Simulation summary

With r²SCAN+rVV10, we obtain for a 5-layer stack of WS2 in AbA CaC BcB CaC AbA stacking (sites lettered from the bottom, anions in capitals) a lattice constant (fixed at the monolayer value) of 3.173 angstrom, an electrostatic potential step Δφ across the slab (vacuum above minus below) of 0.0 mV and a 2D electric polarization along the upward surface normal of 0.000 pC/m.
With DFT (LDA), we obtain for a 7-layer stack of MoSe2 in AbA BcB CaC AbA BcB CaC AbA stacking (sites lettered from the bottom, anions in capitals) (remark: not checked against measurements) a lattice constant (fixed at the monolayer value) of 3.244 angstrom, an electrostatic potential step Δφ across the slab (vacuum above minus below) of -416.2 mV and a 2D electric polarization along the upward surface normal of -3.685 pC/m.
Calculations on an antiparallel bilayer of GaS sliding from AbbA BaaB to AbbA CbbC stacking (sites lettered from the bottom, anions in capitals) with DFT (LDA) (remark: not checked against measurements) yield a lattice constant (fixed at the monolayer value) of 3.532 angstrom, a sliding barrier (out of AbbA BaaB stacking) of 14.24 meV per unit cell, a sliding barrier per area (out of AbbA BaaB stacking) of 1.318 meV/Å², a sliding barrier (out of AbbA CbbC stacking) of 11.04 meV per unit cell and a peak interlayer shear stress (out of AbbA BaaB stacking) of 300 MPa.
Calculations on a 3-layer stack of InSe in AbbA BccB AbbA stacking (sites lettered from the bottom, anions in capitals) with rev-vdW-DF2 (remark: not checked against measurements) yield a lattice constant (fixed at the monolayer value) of 4.035 angstrom, a binding energy per interface between layers of 15.88 meV/Å^2, an electrostatic potential step Δφ across the slab (vacuum above minus below) of 0.0 mV and a 2D electric polarization along the upward surface normal of 0.000 pC/m.
With rev-vdW-DF2, we obtain for 5-layer WSe₂ with AbA BcB AbA CaC AbA stacking (sites lettered from the bottom, anions in capitals) (remark: not checked against measurements) a lattice constant (fixed at the monolayer value) of 3.299 angstrom, a binding energy per interface between layers of 22.47 meV/Å^2, an electrostatic potential step Δφ across the slab (vacuum above minus below) of 0.1 mV and a 2D electric polarization along the upward surface normal of 0.001 pC/m.
Calculations on a stack of MoSe2, WSe2 and WSe2 (bottom to top) in AbA BcB CbC stacking (sites lettered from the bottom, anions in capitals, strained to a common lattice) with optB86b-vdW (remark: not checked against measurements) yield a lattice constant of 3.295 angstrom, a binding energy per interface between layers of 25.05 meV/Å^2, an electrostatic potential step Δφ across the slab (vacuum above minus below) of -11.1 mV and a 2D electric polarization along the upward surface normal of -0.098 pC/m.
With DFT (LDA), we obtain for a 5-layer stack of MoS2 in AbA CaC BcB AbA BaB stacking (sites lettered from the bottom, anions in capitals) (remark: not checked against measurements) a lattice constant (fixed at the monolayer value) of 3.120 angstrom, an electrostatic potential step Δφ across the slab (vacuum above minus below) of 249.3 mV and a 2D electric polarization along the upward surface normal of 2.207 pC/m.
With optB86b-vdW, we obtain for a 3-layer stack of MoSi2N4 in AbBcBbA CaAbAaC AbBcBbA stacking (sites lettered from the bottom, anions in capitals) (remark: not checked against measurements) a lattice constant (fixed at the monolayer value) of 2.903 angstrom, a binding energy per interface between layers of 26.86 meV/Å^2, an electrostatic potential step Δφ across the slab (vacuum above minus below) of 0.0 mV and a 2D electric polarization along the upward surface normal of 0.000 pC/m.
Calculations on parallel-stacked bilayer H-MoTe₂ sliding from AbA BcB to AbA CaC (sites lettered from the bottom, anions in capitals) with optB86b-vdW (remark: not checked against measurements) yield a lattice constant (fixed at the monolayer value) of 3.518 angstrom, a change in the electrostatic potential jump, upper minus lower vacuum of 113.2 mV, a switchable P_2D (half the absolute change in vertical dipole per area) of 0.501 pC/m, a 2D stiffness coefficient C11 of a single layer of 89.4 N/m and a 2D stiffness coefficient C12 of a single layer of 19.7 N/m.
With rev-vdW-DF2, we obtain for a parallel bilayer of BN sliding from Ab Bc to Ab Ca stacking (under a vertical pressure of 2 GPa, sites lettered from the bottom, anions in capitals) (remark: not checked against measurements) a lattice constant (fixed at the monolayer value) of 2.509 angstrom, a change in the electrostatic potential jump, upper minus lower vacuum of -386.4 mV, a switchable P_2D (half the absolute change in vertical dipole per area) of 1.711 pC/m, a 2D stiffness coefficient C11 of a single layer of 290.0 N/m and a 2D stiffness coefficient C12 of a single layer of 63.8 N/m.
Calculations on antiparallel bilayer HfSe₂ sliding from AbC AcB to AbC BaC stacking (at +2% biaxial strain, sites lettered from the bottom, anions in capitals) with optB86b-vdW (remark: not checked against measurements) yield a strained lattice constant a (fixed at the isolated layer's value at this strain) of 3.803 angstrom, a change in the electrostatic potential jump, upper minus lower vacuum of -127.0 mV, a switchable P_2D (half the absolute change in vertical dipole per area) of 0.562 pC/m, a 2D stiffness coefficient C11 of a single layer of 64.6 N/m and a 2D stiffness coefficient C12 of a single layer of 9.5 N/m.
Calculations on a parallel SnSe₂ (top)/ZrSe₂ (bottom) bilayer along the AbC AbC → AbC BcA sliding path (sites lettered from the bottom, anions in capitals, strained to a common lattice) with optB86b-vdW (remark: not checked against measurements) yield a lattice constant of 3.796 angstrom, a change in the electrostatic potential jump, upper minus lower vacuum of -56.1 mV and a switchable P_2D (half the absolute change in vertical dipole per area) of 0.248 pC/m.
Calculations on antiparallel bilayer HfS₂ sliding from AbC AcB to AbC BaC stacking (at -2% biaxial strain, sites lettered from the bottom, anions in capitals) with r²SCAN+rVV10 (remark: not checked against measurements) yield a strained lattice constant a (fixed at the isolated layer's value at this strain) of 3.555 angstrom, a change in the electrostatic potential jump, upper minus lower vacuum of -97.1 mV, a switchable P_2D (half the absolute change in vertical dipole per area) of 0.430 pC/m, an interlayer binding energy of 17.06 meV/Å^2, an E_barrier for interlayer sliding of 11.32 meV per unit cell and an energy barrier per unit area for interlayer sliding of 1.034 meV/Å^2.
Calculations on a 2 QL α-In₂Se₃ film (octahedral sides in, tetrahedral sides out) sheared from AbBcA BaCcB to AbBcA CbAaC stacking order (under a vertical pressure of 4 GPa, sites lettered from the bottom, anions in capitals) with DFT (LDA) (remark: not checked against measurements; a layer's own planes slip at some shifts, so it may keep its form only by symmetry) yield a lattice constant (fixed at the monolayer value) of 3.982 angstrom, a change in the electrostatic potential jump, upper minus lower vacuum of -145.8 mV and a switchable P_2D (half the absolute change in vertical dipole per area) of 0.645 pC/m.
With DFT (LDA), we obtain for an antiparallel bilayer of CdI2-type ZnCl2 on H-MoTe2 sliding from AbA BaC to AbA CbA stacking (sites lettered from the bottom, anions in capitals, strained to a common lattice) (remark: not checked against measurements) a lattice constant of 3.465 angstrom, a change in the electrostatic potential jump, upper minus lower vacuum of 2.5 mV, a switchable P_2D (half the absolute change in vertical dipole per area) of 0.011 pC/m, an activation energy for sliding away from AbA BaC stacking of 15.70 meV per unit cell, a sliding barrier per area (initial stacking AbA BaC) of 1.510 meV/Å^2 and a sliding barrier (out of AbA CbA stacking) of 5.23 meV per unit cell.
With DFT (LDA), we obtain for a 180°-twisted heterobilayer of PtSe₂ atop HfS₂ sliding from the stacking sequence AbC AcB to AbC BaC (sites lettered from the bottom, anions in capitals, strained to a common lattice) (remark: not checked against measurements) a lattice constant of 3.620 angstrom, a change in the electrostatic potential jump, upper minus lower vacuum of -127.0 mV, a switchable P_2D (half the absolute change in vertical dipole per area) of 0.562 pC/m, a sliding barrier (out of AbC AcB stacking) of 26.20 meV per unit cell, a sliding barrier per area (out of AbC AcB stacking) of 2.309 meV/Å² and a sliding barrier (out of AbC BaC stacking) of 4.58 meV per unit cell.
Calculations on antiparallel bilayer SnSe₂ sliding from AbC AcB to AbC BaC stacking (at +2% biaxial strain, sites lettered from the bottom, anions in capitals) with rev-vdW-DF2 (remark: not checked against measurements) yield a strained lattice constant a (fixed at the isolated layer's value at this strain) of 3.915 angstrom, a change in the electrostatic potential jump, upper minus lower vacuum of -76.8 mV, a switchable P_2D (half the absolute change in vertical dipole per area) of 0.340 pC/m, a 2D stiffness coefficient C11 of a single layer of 52.4 N/m and a 2D stiffness coefficient C12 of a single layer of 11.2 N/m.
Calculations on a stack of MoS2, WS2 and WS2 (bottom to top) in AbA BcB CbC stacking (sites lettered from the bottom, anions in capitals, strained to a common lattice) with optB86b-vdW (remark: not checked against measurements) yield a lattice constant of 3.166 angstrom, a binding energy per interface between layers of 25.14 meV/Å^2, an electrostatic potential step Δφ across the slab (vacuum above minus below) of -22.8 mV and a 2D electric polarization along the upward surface normal of -0.202 pC/m.
With rev-vdW-DF2, we obtain for a stack of α-In2Se3-type Ga2Se3 (fourfold side down), α-In2Se3-type Ga2Se3 (fourfold side up) and α-In2Se3-type Ga2Se3 (fourfold side down) (bottom to top) in AbBcA BaCcB CaAbC stacking (sites lettered from the bottom, anions in capitals) (remark: not checked against measurements) a lattice constant (fixed at the monolayer value) of 3.808 angstrom, a binding energy per interface between layers of 16.70 meV/Å^2, an electrostatic potential step Δφ across the slab (vacuum above minus below) of -1074.0 mV and a 2D electric polarization along the upward surface normal of -9.509 pC/m.
Calculations on a bilayer of MoSSe (S-Mo-Se from the bottom) on MoSSe (Se-Mo-S from the bottom) sliding from AbA BcB to AbA CaC stacking (sites lettered from the bottom, anions in capitals) with r²SCAN+rVV10 (remark: not checked against measurements) yield a lattice constant (fixed at the monolayer value) of 3.236 angstrom, a magnitude of the electrostatic potential step across a lone MoSSe layer on this lattice of 0.741 V, a change in the electrostatic potential jump, upper minus lower vacuum of 132.2 mV, a switchable P_2D (half the absolute change in vertical dipole per area) of 0.585 pC/m, an interlayer binding energy of 21.63 meV/Å^2 and an E_barrier for interlayer sliding of 15.84 meV per unit cell.
Calculations on a bilayer of H-MoSTe (S-Mo-Te from the bottom) on WSe2 sliding from AbA BcB to AbA CaC stacking (sites lettered from the bottom, anions in capitals, strained to a common lattice) with rev-vdW-DF2 (remark: not checked against measurements) yield a lattice constant of 3.319 angstrom, a change in the electrostatic potential jump, upper minus lower vacuum of 149.1 mV and a switchable P_2D (half the absolute change in vertical dipole per area) of 0.660 pC/m.
Calculations on a parallel bilayer of ZrS2 on GaSe sliding from AbbA BcA to AbbA CaB stacking (sites lettered from the bottom, anions in capitals, strained to a common lattice) with rev-vdW-DF2 (remark: not checked against measurements) yield a lattice constant of 3.720 angstrom, a change in the electrostatic potential jump, upper minus lower vacuum of 68.5 mV and a switchable P_2D (half the absolute change in vertical dipole per area) of 0.303 pC/m.